Calculated properties

We ran r2SCAN on Y$_3$Co$_2$B$_2$N$_3$ (space group No. 139) and found that its elastic constant (C11) is 337 GPa, its elastic constant (C12) is 135 GPa, its elastic constant (C13) is 120 GPa, its elastic constant (C33) is 366 GPa, its elastic constant (C44) is 120 GPa and its elastic constant (C66) is 150 GPa.